Calculated properties

harmonic transition-state theory on r2SCAN+rVV10//rev-vdW-DF2 run on the reaction BH2F* → BH2* + F* on Mo(321) (remark: the same calculation in rev-vdW-DF2 missed its lab check on barriers) finished: log10(k1/s⁻¹), forward step, T = 200 °C = 10.5, log10(k1/s⁻¹), forward step, T = 300 °C = 10.9, log10(k1/s⁻¹), forward step, T = 400 °C = 11.2, log₁₀(k_−1/s⁻¹), reverse step, per site with θ = 1 for each reacting adsorbate, T = 300 °C = -1.9, log10 of the reaction probability per incident gas molecule at 300 °C = 0.0